First-principles data

At the r2SCAN+U level, Li7Ni5O12 (C2) shows an average volume of lithium atoms by Bader partitioning of 2.8 Å3, an average volume of nickel atoms by Bader partitioning of 7.0 Å3 and an average volume of oxygen atoms by Bader partitioning of 11.7 Å3. At the r2SCAN+rVV10 level, CHKN4O (P21/c) shows a number of electrons in occupied 3p states per K atom of 6.0, a normalized first moment of the occupied K 3p projected density of states about the VBM of -11.90 eV, a number of electrons in occupied 2p states per C atom of 1.9, a normalized first moment of the occupied C 2p projected density of states about the VBM of -6.48 eV, a number of electrons in occupied 2p states per O atom of 4.8 and a normalized first moment of the occupied O 2p projected density of states about the VBM of -3.03 eV. At the r2SCAN+rVV10 level, ZnMnTe2 (R3m) shows a maximum local spin magnetic moment μ_spin within a sphere of 4.31 μ_B. At the r2SCAN level, Y2NiSn3 (Cm) shows an ε_2^inter(0.5 eV) of 79, an ε_2^inter(0.75 eV) of 49, an ε_2^inter(1 eV) of 36, an ε_2^inter(1.25 eV) of 28, an ε_2^inter(1.5 eV) of 27 and an ε_2^inter(2 eV) of 22. According to r2SCAN+rVV10, Cs2ThI4Br2 (C2/m) has an E above hull of 5 meV per atom, an E_coh of 3.64 eV/atom, a calculated density of 4.89 g/cm3 and a SOC-corrected formation energy of -1.773 eV/atom. According to r2SCAN+rVV10, BaMnSe3 (C2/c) has a calculated E_g of 0.06 eV. According to r2SCAN+rVV10, C6H10Cl2N4 (P21/c) has an E above hull of 154 meV per atom, an E_coh of 4.44 eV/atom and a calculated density of 1.63 g/cm3. According to r2SCAN, SrAg3Ge (I4mm) has a size of the Ge NMR quadrupolar coupling C_Q of 21.4 MHz and a highest-frequency Ge NQR line of 3.56 MHz.